{"compound": "trigonal Y2LaNC2", "space_group": "P-3m1", "system": "+2% (0001) biaxial strain", "method": "r²SCAN+SOC", "computed band gap [eV]": 0.00}
{"compound": "LaPdSi", "space_group": "I41md", "system": "+2.25% uniaxial strain along [110], other dimensions held", "method": "PBEsol", "remark": "without LO-TO splitting", "highest zone-center phonon [cm⁻¹]": 311}
{"compound": "orthorhombic Pd7NiFe", "space_group": "Fmm2", "method": "MACE-MPA-0 (machine-learned potential)", "transverse speed of sound in a polycrystal [km/s]": 2.405, "elastic Debye temperature [K]": 328.4}
{"compound": "BaSrCd2O2S2", "space_group": "P3m1", "method": "MACE-MPA-0 (machine-learned potential)", "lowest optical phonon at the zone centre (negative if imaginary) [cm⁻¹]": 38.85}